When the hexagonal BaPd3Cu2(21-31) surface in P6/mmm is calculated with r2SCAN+rVV10, the surface energy is 1.53 J/m².

When the orthorhombic Y2Sc3Pd4Si6(141) surface in Immm is calculated with r2SCAN meta-GGA, the surface energy is 1.56 J/m².

When the (101) surface of MgPt2Ga2 in Pmmn is calculated with r2SCAN meta-GGA, the surface energy is 1.10 J/m².

When the tetragonal CdZnSe2(001) surface in P-4m2 is calculated with r2SCAN+rVV10, the surface energy is 0.61 J/m².

When the orthorhombic NbPdGe(112) surface in Pnma is calculated with r2SCAN meta-GGA, the surface energy is 1.70 J/m².

When the tetragonal DyCu4Al8(111) surface in I4/mmm is calculated with r2SCAN meta-GGA, the surface energy is 1.30 J/m².

When the cubic ScNi(211) surface in Pm-3m (no spin) is calculated with r2SCAN+rVV10, the surface energy is 1.82 J/m².

When the (001) surface of Ir3Si2 in Pnma is calculated with r2SCAN meta-GGA (remark: perhaps lowered by a distortion), the surface energy is 1.81 J/m².

When the (001) surface of Ti3MnB4 in Pmmm is calculated with r2SCAN meta-GGA, the surface energy is 2.13 J/m².

When the cubic Zr6AuIn(312) surface in Pm-3 is calculated with r2SCAN meta-GGA, the surface energy is 1.86 J/m².

When the (001) surface of AgIn in Pnma is calculated with RPBE, the surface energy is 0.37 J/m².

We ran r2SCAN meta-GGA on the (211) surface of Na2MgTe2 in Ibam and found that its surface energy is 0.30 J/m².

We ran r2SCAN+rVV10 on the triclinic Tl3GeTe3(1-10) surface in P-1 and found that its surface energy is 0.28 J/m².

We ran r2SCAN meta-GGA on the orthorhombic CaMg3Cu(130) surface in Cmmm and found that its surface energy is 0.82 J/m².

We ran r2SCAN meta-GGA on the orthorhombic TiV2B4(015) surface in Immm and found that its surface energy is 3.62 J/m².

When the orthorhombic Cu16Cd8Sn7RuTe16S16(010) surface in Fmm2 is calculated with r2SCAN+rVV10, the surface energy is 0.46 J/m².